First-principles data

amorphous HfO2 with 7.5 HF nm⁻² adsorbed on the clean surface, 1.20 nm^2 surface supercell / r²SCAN+rVV10 (remark: a rebuilt layer, which a real surface needn't reach; from a provisional projection; one patch of a glass that a learned potential made) / mean F-Hf ICOHP (added F bonded to 1 Hf): -6.18 eV / mean F-Hf bond order ICOBI (added F bonded to 1 Hf): 0.69